Calculated properties

H$_{2}$_ads → 2 H_ads on Ru(0001) (preadsorbed acac, 1.9 nm⁻²), 1.59 nm² cell, acac: acetylacetonate / harmonic transition-state theory on r2SCAN+rVV10//rev-vdW-DF2 (remark: the same calculation in rev-vdW-DF2 missed its lab check on clean surfaces' barriers) / log10 of the backward rate constant in s⁻¹ (300 °C, per site at unit coverages): 5.7 / log10 of the reaction probability per collision from the gas (300 °C, if the layer doesn't block it): 0.0
the reaction Mo(CH3C(O)CC(CH3)O)* → Mo* + CH3C(O)CC(CH3)O* on Mo(110) / optB88-vdW//rev-vdW-DF2 (remark: the same calculation in rev-vdW-DF2 missed its lab check) / activation barrier from the adsorbed reactant: 0.52 eV
HfO$_{2}$/SiO$_{2}$ gate stack on Si$_{0.75}$Ge$_{0.25}$(001) biaxially strained to Si, Ge atom (bonded to 4 Si at 2.38 to 2.39 Å; 7.3 Å into the Si0.75Ge0.25 from the Si0.75Ge0.25/SiO2 interface at the channel's lower face) in a stack / HSE06 hybrid DFT (remark: one small model of the interface; the alloy is an ordered stand-in) / intrinsic-atomic-orbital (IAO) charge of Ge (ground state): -0.09 e
CH3CH(CH3)NCHCHNC(CH2)CH3 adsorbed on Ni/Si-terminated NiSi(111) / r2SCAN+rVV10//rev-vdW-DF2 (remark: the same calculation in rev-vdW-DF2 missed its lab check on binding energies) / harmonic free energy of adsorption at 10 Pa (200 °C): -3.07 eV / harmonic free energy of adsorption at 10 Pa (300 °C): -2.72 eV / harmonic free energy of adsorption at 10 Pa (400 °C): -2.37 eV
reaction C2* → 2 C* on Si-terminated tetragonal MoSi2(112) / rev-vdW-DF2 (remark: the surface itself rearranges; a much lower path may exist) / C-C distance in the transition state (breaking bond): 1.92 Å / magnitude of the transition state's imaginary frequency (rigid slab): 221 cm-1 / net Bader charge on the adsorbate in the transition state: -3.34 e / zero-point correction to the forward barrier: -0.06 eV
dissociation of C$_{2}$HO$_{4}$⁻ into H⁺ and C$_{2}$O$_{4}$²⁻ in water, ligand, in any protonation state: oxalate / PBE0-D3(BJ)/SMD//B3LYP-D4 with 12 explicit outer waters (remark: the method's mean absolute error on like measurements is 1.6 log units) / pKa at 25 °C: 3.4
zincblende GaAs, Ta-for-Ga substitution (TaGa) / DD-RSH-CAM (remark: spin-orbit coupling matters here, and is left out; less sure for a partly filled d or f shell; a charge may not be stable) / transition level above valence band (+2/+1): 0.15 eV / transition level below conduction band (+2/+1): 1.42 eV
amorphous In-Ga-Zn oxide (In:Ga:Zn = 1:3:2), Zn atom (neighbours O at 1.93, 1.96 and 1.98 Å; nearest metal Ga at 2.91 Å; 2.03 Å from the defect) at an O vacancy (charge +1; the missing O was bonded to 2 Ga and 1 Zn; nearest metals Ga at 1.9 Å, Zn at 2.0 Å, Ga at 2.2 Å, Ga at 3.7 Å and Zn at 3.9 Å) / HSE06 on r2SCAN geometries (remark: a learned potential made the glass; this form is never the stable one in HSE06) / net s spin on the atom (in its PAW sphere): 0.028 electrons / net p spin on the atom (in its PAW sphere): 0.031 electrons / net d spin on the atom (in its PAW sphere): 0.003 electrons